First-principles data

Task: estimate the CCSD(T)//ωB97X-D3(BJ) result for gaseous FeCpH(CO) (name: carbonyl(cyclopentadienyl)hydridoiron) (remark: not checked against measurements; spin-contaminated).
Answer: vertical electron affinity (VEA) 0.97 eV, AEA 1.27 eV and vertical detachment energy of the anion 1.31 eV

Task: estimate the B2GP-PLYP-D3(BJ)//ωB97X-D3(BJ) result for gaseous Cr(CO)4(PH3) (name: tetracarbonyl(phosphine)chromium) (remark: not checked against measurements; spin-contaminated; this method's vertical and adiabatic electronic energies are in an impossible order, so at least one is poor).
Answer: vertical electron affinity (VEA) 1.61 eV and AEA 1.32 eV